* aqueous-phase scission of the silicon–oxygen bond in Si(OSiH$_3$)$_2$F-OSiH$_3$ (a molecular model for SiO$_2$) by the OH⁻ ion, 3 further explicit waters, etchant at 1 mol/L, associative path: LC-ωPBE-D3(BJ)/SMD//B3LYP-D4 (remark: this method missed its lab check; no saddle was found, so a constrained structure stands in for it) activation free energy from the separated reactants to the first transition state (Si–O bond formation) at 25 °C 44.7 kJ/mol
* hydroxylated monoclinic HfO2(001), with 7.6 bridging OH per nm², Si atom (bonded to 4 Cl, and to O of the surface) of intact adsorbed SiCl4, coverage 0.95 per nm²: HSE06 ΔSCF on r2SCAN+rVV10 geometries (remark: not checked against measurements) Si 2p3/2 chemical shift referenced to the silicon atom bonded to 4 Cl in the free SiCl$_4$ molecule -1.53 eV
* hexagonal GaN (P63mc) with Al substituting for 2.78% of the Ga atoms (1.2×10²¹ cm⁻³), periodic array of neutral dopants, at the undoped r2SCAN lattice, no spin-orbit coupling: HSE06 on r2SCAN geometries (remark: not checked against measurements) electron–dopant scattering potential (rms matrix element × cell volume) for states 0.61 Å⁻¹ apart and 1.21 eV from the band edge 17 eV Å³
* Ti$_2$CN in I4$_1$/amd, tetragonal, beryllium at an interstitial site ($\mathrm{Be_{i}}$), an ordered alloy: PBEsol on r2SCAN geometries (remark: not checked against measurements) solution energy of Be relative to bulk Be 3.24 eV
* reaction Hf(NH2)CpCl2* → HfCp(NH)Cl2* + H* on Hf/N-terminated HfN(100): optB88-vdW//rev-vdW-DF2 (remark: this method puts whole depositions too far uphill) reaction energy relative to isolated adsorbed species, without coadsorbate interactions -0.20 eV
* α-cristobalite SiO2(101) with 4.9 single silanols per nm², reaction O-SiH2(NEt2)* + NH3 → O-SiH(NH2)(NEt2)* + H2 (co-reactant's ligand exchange; following O-H* + SiH2(NEt2)2 → O-SiH2(NEt2)* + HNEt2; the grafted Si is bonded to one O of the surface), 1.63 nm² cell: transition-state theory on HSE06-D3(BJ)//r2SCAN+rVV10 (remark: r2SCAN+rVV10 missed its lab check on barriers; a higher saddle may lie on the way) log10 of the rate constant (s⁻¹) for reaction from the adsorbed state at 300 °C 0.1, log10 of the rate constant (s⁻¹) for reaction from the adsorbed state at 400 °C 1.8
* surface reaction SiF$_3$I(a) → SiF$_2$I(a) + F(a) on the Si termination of HfSi(210) (unit cell axes b < c < a): harmonic transition-state theory on r2SCAN+rVV10//rev-vdW-DF2 (remark: the same calculation in rev-vdW-DF2 missed its lab check on barriers; only an estimate, as no saddle converged) log10 of the forward rate coefficient in s⁻¹ at 200 °C 6.9, log10 of the forward rate coefficient in s⁻¹ at 300 °C 7.7, log10 of the forward rate coefficient in s⁻¹ at 400 °C 8.3, log10 of the reverse reaction rate per site in s⁻¹ at unit coverages and 300 °C -4.5, common logarithm of the reaction probability per molecule striking the surface from the gas at 300 °C -2.3
* wurtzite gallium(III) nitride in P6$_3$mc, hexagonal, complex of calcium at the gallium position and fluorine at an interstitial site ($\mathrm{Ca_{Ga}}$–$\mathrm{F_{i}}$), charge -1, spin 1/2, about C1 symmetry: PBEsol on HSE06 geometries total spin population on the Ca atoms 0.03 electrons, total spin population on the F atoms 0.05 electrons, total spin population on the Ga atoms 0.01 electrons, total spin population on the N atoms 0.92 electrons
* single niobium atom on the ruthenium (0001) surface covered by a full monolayer of hydrogen at fcc hollow sites, unreacted with the surface: PBEsol (remark: the same calculation in r2SCAN+rVV10 missed its lab check; rests on an intact structure that is metastable against reacting with the surface; the program warned about an electronic state) adsorption energy relative to the isolated gas-phase atom (positive = exothermic) 6.10 eV
* a-In–Ga–Zn–O with cation ratio In:Ga:Zn = 4:1:1, O atom (bonded to 2 In, 1 Ga and 1 Zn; 3.74 Å from the defect) at interstitial H (charge +1; as a hydroxyl; nearest metals In at 2.4 Å, In at 2.6 Å, In at 2.7 Å, Ga at 2.8 Å and Ga at 2.8 Å): LAK on r2SCAN geometries (remark: such values missed their lab check; a learned potential made the glass; includes a lasting rearrangement of the glass) NQCC C_Q for ¹⁷O 3.46 MHz
* monoclinic zirconium dioxide, complex of strontium at the zirconium position and titanium at the zirconium position ($\mathrm{Sr_{Zr}}$–$\mathrm{Ti_{Zr}}$), in its lowest form at each charge: HSE06 (remark: not checked against measurements) ΔV$_{rel}$ (q = -2, E$_F$ = E$_V$) 10.1 Å³, ΔV$_{rel}$ (q = -2, E$_F$ = E$_C$) 11.2 Å³, strain derivative of the defect formation energy, dE_f/dε, for biaxial tension in the (001) plane, q = -2, E$_F$ at the VBM -177 meV/%, dE_f/dε (uniaxial stress ∥ [100], tensile ε > 0, q = -2, E$_F$ = E$_{VBM}$) -124 meV/%
* anatase TiO$_2$(001) hydroxylated to 4.7 terminal OH groups/nm², Cl atom (bonded to Hf, and to Ti of the surface; one of 3 alike) of intact adsorbed HfCl4, coverage 0.78 per nm²: r2SCAN on r2SCAN+rVV10 geometries (remark: the real surface's full reconstruction is left out) ground-state Bader charge of Cl -0.67 e, Cl Bader charge (core-hole state, incl. hole charge) 0.03 e, Bader electron gain ΔN of the adsorbate in response to core ionization (overestimates the transferred charge) 0.23, highest minus lowest initial-state Cl 2p3/2 core-level shift (CLS) among like atoms 0.16 eV
* As substituting for Al near the interface of Al$_2$O$_3$ with the cation-terminated In$_{0.5}$Ga$_{0.5}$As(001) surface, 3.2 Å into the amorphous Al2O3 from interface 1, the upper cation-terminated (001) face of In0.5Ga0.5As against Al2O3, at a site bonded to 4 O: HSE06 (remark: one site in one model) spin-only total magnetic moment of the supercell, charge state +1 1 μB, nearest-neighbour distance of the As atom (As–O), q = +1 1.711 angstrom, IAO charge of the As atom, charge state +1 1.65 e, largest atomic Hirshfeld spin population, on O, charge state +1 0.31 μB
* clean GaAs(110) surface, Cl atom (bonded to Cl, and to Ga of the surface) of intact adsorbed Cl2, coverage 0.74 per nm²: r2SCAN on r2SCAN+rVV10 geometries (remark: at best metastable, as a reacted form is lower) ground-state Bader charge of Cl -0.24 e
* Rh adatom on Au(111): transition-state theory on PBEsol with r2SCAN+rVV10's prefactor (remark: the same calculation in r2SCAN+rVV10 missed its lab check on barriers; functionals disagree on its spin; only a scale, as the barrier is under 3 kT) hopping rate per path in the easiest direction at 400 °C 2.1e+11 s⁻¹
* addition RuOF$_4$(g) + HF(g) → Ru(OH)F$_5$(g): transition-state theory with Eckart tunneling on ωB97M-V//ωB97X-D3(BJ) (remark: not checked against measurements; spin-contaminated; needs a change of spin, so may be far slower; another path, which needs no crossing of spins, may set the rate; may be far slower at low pressure) log10 of the high-pressure-limit rate constant (cm³ molecule⁻¹ s⁻¹) for the triplet pathway at 100 °C -29.8, log10 of the high-pressure-limit rate constant (cm³ molecule⁻¹ s⁻¹) for the triplet pathway at 200 °C -26.0, log10 of the high-pressure-limit rate constant (cm³ molecule⁻¹ s⁻¹) for the triplet pathway at 300 °C -23.6, log10 of the high-pressure-limit rate constant (cm³ molecule⁻¹ s⁻¹) for the triplet pathway at 400 °C -21.8
* Cl_i in a-In$_2$O$_3$, mean over sites: HSE06 (relaxed in HSE06) (remark: a learned potential made the glass; not checked against measurements; a lower hop is often missed; one hop doesn't show how mobile it is) minimum E$_a$ for a single Cl hop (q = -1) 1.74 eV
* 4H-SiC in P63mc, Sc on Si's site next to interstitial O, 4H polytype, charge +1, C1 but nearly Cs symmetry, local vibrational mode: the 2nd highest of 2, mostly of atoms other than the defect's O: r2SCAN (remark: the ground state's spin is unsure; may lie within the host's longitudinal optical band) kinetic energy fraction of the mode localized on a C neighbor at 1.37 Å from the defect O 0.67, mode kinetic energy fraction on the larger contributor of 2 nearby Si atoms 0.10, fractional contribution of a nearby silicon atom to the kinetic energy of the mode (lesser of 2 such contributions) 0.10
* N-incorporated SiO$_2$ on 4H-SiC(11$\bar{2}$0), O atom (bonded to 2 Si at 1.64 Å with an angle of 122°; 6.2 Å from the defect's centre; 3.8 Å into the amorphous SiO2 from the interface) at interstitial H (charge +1; 0.1 Å into the amorphous SiO2 from the interface) in a stack: HSE06 (remark: one small model of the interface) IAO atomic charge of oxygen in the electronic ground state -0.91 e
* zinc blende Al0.67Sc0.33N with C on 2.08% of the anion sites and O on 2.08% of the anion sites, stress-free, one quasi-random Al32Sc16CN46O cell: r2SCAN+rVV10 (remark: not checked against measurements) lattice constant a 4.533 angstrom
* F-terminated Ge(100)-(2×1) (one F per dimer atom), etch step (*Ge)2GeF2 + HCl(g) → (*Ge)GeClF2 + *GeH (HCl breaking the Ge-Ge back bond; once the site has reacted with 1 F2), 1.28 nm² cell: r2SCAN+rVV10 (remark: its k-points omit Γ, so the gap may be too wide) slab HOMO energy vs. vacuum before the reaction step -7.32 eV, vacuum-referenced lowest unoccupied eigenvalue of the slab prior to the step -5.97 eV
* amorphous In-Zn oxide (In:Zn = 1:1), O atom (bonded to 1 In and 3 Zn; 3.26 Å from the defect) at an O vacancy (charge +2; the missing O was bonded to 4 In; nearest metals In at 2.2 Å, In at 2.3 Å, In at 2.4 Å, In at 2.8 Å and Zn at 3.2 Å): r2SCAN (remark: not checked against measurements; a learned potential made the glass; without the cell's charged background, about 0.2 eV higher per unit of positive charge; with the core hole its sign may differ) initial-state O 1s core-level shift (CLS) from the mean O binding energy in the defect-free film 0.98 eV, O 1s BE shift (initial state only, same atom, defective minus pristine) 0.35 eV
* Al-doped t-ZrO$_2$ (P42/nmc, 12.5% cation substitution, 3.12% of O sites vacant for charge compensation, dopants filling successive cation planes normal to the polar-phase c axis), stress-free, Zr28Al4O62 cell: r2SCAN (remark: not checked against measurements; the tetragonal cell has distorted in this method) calculated energy gap (counting any defect levels) 4.5 eV
* interstitial H near the interface of amorphous HfO2 on amorphous SiO2, 0.1 Å into the amorphous HfO2 from interface 1, bonded to 1 O at charge +1, bonded to 1 Si at charge -1: HSE06 (remark: one site in one model; a metastable level; includes a wider rearrangement of the stack; the H stays a proton, with its electrons on the stack's own atoms; not converged with the cell's size; this method missed its lab check; includes rebonding) configuration-coordinate difference ΔQ between the 0 and -1 charge states 22.9 amu^½ Å